Calculated properties

NaScRhH6 (F-43m, No. 216)
functional: r2SCAN meta-GGA
magnetic moment: 0.00 μB per atom